Calculated properties

Calculations on La₂YGaO in P4/mmm with DFT (r2SCAN) yield a n(La 5d) per atom summed over filled states of 2.1, a normalized first moment of the occupied La 5d projected density of states about E_F of -1.94 eV, a n(La 4f) per atom summed over filled states of 0.2, a normalized first moment of the occupied La 4f projected density of states about E_F of -2.32 eV, a n(Y 4d) per atom summed over filled states of 1.8 and a normalized first moment of the occupied Y 4d projected density of states about E_F of -1.94 eV.

With DFT (r2SCAN), we obtain for CoSn in C2/m a n(Co 3d) per atom summed over filled states of 8.0, a normalized first moment of the occupied Co 3d projected density of states about E_F of -2.00 eV, a n(Sn 5s) per atom summed over filled states of 1.4, a normalized first moment of the occupied Sn 5s projected density of states about E_F of -7.91 eV, a n(Sn 5p) per atom summed over filled states of 2.8 and a normalized first moment of the occupied Sn 5p projected density of states about E_F of -3.82 eV.

With DFT (r2SCAN), we obtain for CaCoN₃ in Pmma a n(Co 3d) per atom summed over filled states of 7.3, a normalized first moment of the occupied Co 3d projected density of states about E_F of -3.24 eV, a n(N 2p) per atom summed over filled states of 3.6 and a normalized first moment of the occupied N 2p projected density of states about E_F of -5.89 eV.

With DFT (r2SCAN), we obtain for SrLaPd₄Si₄ in P4/mmm a n(Si 3p) per atom summed over filled states of 3.0 and a normalized first moment of the occupied Si 3p projected density of states about E_F of -3.24 eV.

With r²SCAN+rVV10, we obtain for CsScP₂Se₇ in C2 a n(Cs 5p) per atom summed over filled states of 6.0, an occupied Cs 5p band center relative to the valence band maximum of -7.63 eV, a n(Sc 3d) per atom summed over filled states of 1.6, an occupied Sc 3d band center relative to the valence band maximum of -1.89 eV, a n(P 3p) per atom summed over filled states of 2.9 and a n(Se 4p) per atom summed over filled states of 4.5.

Calculations on MnWO₄ in P2₁/c with r²SCAN+U yield a n(Mn 3d) per atom summed over filled states of 5.1, an occupied Mn 3d band center relative to the valence band maximum of -2.48 eV, a n(W 5d) per atom summed over filled states of 3.0, an occupied W 5d band center relative to the valence band maximum of -5.72 eV, a n(O 2p) per atom summed over filled states of 5.0 and an occupied O 2p band center relative to the valence band maximum of -4.09 eV.

Calculations on Hf6Zr2Fe in P-62m with DFT (r2SCAN) yield a n(Hf 5d) per atom summed over filled states of 3.0, a normalized first moment of the occupied Hf 5d projected density of states about E_F of -1.73 eV, a n(Zr 4d) per atom summed over filled states of 3.2, a normalized first moment of the occupied Zr 4d projected density of states about E_F of -1.56 eV, a n(Fe 3d) per atom summed over filled states of 6.9 and a normalized first moment of the occupied Fe 3d projected density of states about E_F of -1.80 eV.

With DFT (r2SCAN), we obtain for Ag₂Ga₃ in P3̄m1 a n(Ag 4d) per atom summed over filled states of 9.7, a normalized first moment of the occupied Ag 4d projected density of states about E_F of -5.74 eV, a n(Ga 4s) per atom summed over filled states of 1.3, a normalized first moment of the occupied Ga 4s projected density of states about E_F of -6.12 eV, a n(Ga 4p) per atom summed over filled states of 2.1 and a normalized first moment of the occupied Ga 4p projected density of states about E_F of -3.73 eV.

With DFT (r2SCAN), we obtain for Nb₅Rh₄Ir in P4/mmm a n(Nb 4d) per atom summed over filled states of 4.1, a normalized first moment of the occupied Nb 4d projected density of states about E_F of -2.51 eV, a n(Rh 4d) per atom summed over filled states of 8.2, a normalized first moment of the occupied Rh 4d projected density of states about E_F of -2.96 eV, a n(Ir 5d) per atom summed over filled states of 7.8 and a normalized first moment of the occupied Ir 5d projected density of states about E_F of -3.31 eV.

Calculations on ZnPd(NH₃)₄(C₂O₄)₂·4H₂O in I222 with r²SCAN+rVV10 yield a n(N 2p) per atom summed over filled states of 4.3, an occupied N 2p band center relative to the valence band maximum of -5.63 eV, a n(H 1s) per atom summed over filled states of 0.4, an occupied H 1s band center relative to the valence band maximum of -7.12 eV, a n(Zn 3d) per atom summed over filled states of 10 and an occupied Zn 3d band center relative to the valence band maximum of -3.93 eV.

With DFT (r2SCAN), we obtain for La₂RhPtP₂ in P6̄m2 a n(La 5d) per atom summed over filled states of 2.0, a normalized first moment of the occupied La 5d projected density of states about E_F of -2.88 eV, a n(La 4f) per atom summed over filled states of 0.2, a normalized first moment of the occupied La 4f projected density of states about E_F of -1.91 eV, a n(Rh 4d) per atom summed over filled states of 8.4 and a normalized first moment of the occupied Rh 4d projected density of states about E_F of -2.40 eV.

With DFT (r2SCAN), we obtain for CoNiCu in P3m1 a n(Co 3d) per atom summed over filled states of 7.7, a normalized first moment of the occupied Co 3d projected density of states about E_F of -2.91 eV, a n(Ni 3d) per atom summed over filled states of 8.8, a normalized first moment of the occupied Ni 3d projected density of states about E_F of -2.19 eV, a n(Cu 3d) per atom summed over filled states of 9.8 and a normalized first moment of the occupied Cu 3d projected density of states about E_F of -3.12 eV.

Calculations on Zr2N in R-3m with DFT (r2SCAN) yield a n(Zr 4d) per atom summed over filled states of 2.8, a normalized first moment of the occupied Zr 4d projected density of states about E_F of -2.27 eV, a n(N 2p) per atom summed over filled states of 4.0 and a normalized first moment of the occupied N 2p projected density of states about E_F of -5.20 eV.

Calculations on Cu₂O(PO₄) in Pnnm with DFT (r2SCAN) yield a n(Cu 3d) per atom summed over filled states of 9.1, an occupied Cu 3d band center relative to the valence band maximum of -2.54 eV, a n(P 3p) per atom summed over filled states of 1.0, an occupied P 3p band center relative to the valence band maximum of -5.95 eV, a n(O 2p) per atom summed over filled states of 5.0 and an occupied O 2p band center relative to the valence band maximum of -3.95 eV.

Calculations on LaNiC₂ in Amm2 with DFT (r2SCAN) yield a n(La 5d) per atom summed over filled states of 2.0, a normalized first moment of the occupied La 5d projected density of states about E_F of -3.39 eV, a n(La 4f) per atom summed over filled states of 0.2, a normalized first moment of the occupied La 4f projected density of states about E_F of -2.77 eV, a n(Ni 3d) per atom summed over filled states of 8.6 and a normalized first moment of the occupied Ni 3d projected density of states about E_F of -2.64 eV.

Calculations on CsRb₃Zn₂Pb₂ in Pm with DFT (r2SCAN) yield a n(Cs 5p) per atom summed over filled states of 6.0, an occupied Cs 5p band center relative to the valence band maximum of -10.16 eV, a n(Rb 4p) per atom summed over filled states of 6.0, an occupied Rb 4p band center relative to the valence band maximum of -12.77 eV, a n(Zn 3d) per atom summed over filled states of 10 and an occupied Zn 3d band center relative to the valence band maximum of -7.08 eV.

Calculations on Sc₂Ni₅AlB₂ in P4/mbm with DFT (r2SCAN) yield a n(B 2p) per atom summed over filled states of 2.8 and a normalized first moment of the occupied B 2p projected density of states about E_F of -4.41 eV.

Calculations on GdCrRuO6 in Cc with r²SCAN+U yield a n(Gd 5d) per atom summed over filled states of 1.0, an occupied Gd 5d band center relative to the valence band maximum of -3.77 eV, a n(Gd 4f) per atom summed over filled states of 7.1, an occupied Gd 4f band center relative to the valence band maximum of -3.27 eV, a n(Cr 3d) per atom summed over filled states of 3.9 and an occupied Cr 3d band center relative to the valence band maximum of -3.23 eV.

With r²SCAN+rVV10, we obtain for Sc₃Bi₂As in Fddd a n(As 4s) per atom summed over filled states of 1.6, a normalized first moment of the occupied As 4s projected density of states about E_F of -11.05 eV, a n(As 4p) per atom summed over filled states of 4.1 and a normalized first moment of the occupied As 4p projected density of states about E_F of -3.04 eV.

With r²SCAN+rVV10, we obtain for Ag₄GeSb₃Te₈ in R3̄m a n(Ag 4d) per atom summed over filled states of 9.9, a normalized first moment of the occupied Ag 4d projected density of states about E_F of -4.47 eV, a n(Ge 4s) per atom summed over filled states of 1.9, a normalized first moment of the occupied Ge 4s projected density of states about E_F of -7.48 eV, a n(Ge 4p) per atom summed over filled states of 2.2 and a n(Sb 5s) per atom summed over filled states of 1.9.

With DFT (r2SCAN), we obtain for Zr2NiIr in P21/m a n(Zr 4d) per atom summed over filled states of 3.0, a normalized first moment of the occupied Zr 4d projected density of states about E_F of -2.47 eV, a n(Ni 3d) per atom summed over filled states of 8.8, a normalized first moment of the occupied Ni 3d projected density of states about E_F of -1.97 eV, a n(Ir 5d) per atom summed over filled states of 8.0 and a normalized first moment of the occupied Ir 5d projected density of states about E_F of -3.21 eV.

With DFT (r2SCAN), we obtain for Mg₃AgAu in Pm3̄m a n(Ag 4d) per atom summed over filled states of 9.9, a normalized first moment of the occupied Ag 4d projected density of states about E_F of -5.30 eV, a n(Au 5d) per atom summed over filled states of 9.8 and a normalized first moment of the occupied Au 5d projected density of states about E_F of -5.20 eV.

With r²SCAN+rVV10, we obtain for C₁₆H₁₄N₂O₆S₂ in P2₁/c a n(C 2p) per atom summed over filled states of 2.8, an occupied C 2p band center relative to the valence band maximum of -4.16 eV, a n(H 1s) per atom summed over filled states of 0.7, an occupied H 1s band center relative to the valence band maximum of -5.41 eV, a n(O 2p) per atom summed over filled states of 4.7 and an occupied O 2p band center relative to the valence band maximum of -3.01 eV.

With DFT (r2SCAN), we obtain for V₃C₂ in R3̄c a n(V 3d) per atom summed over filled states of 3.9, a normalized first moment of the occupied V 3d projected density of states about E_F of -2.76 eV, a n(C 2p) per atom summed over filled states of 3.3 and a normalized first moment of the occupied C 2p projected density of states about E_F of -4.53 eV.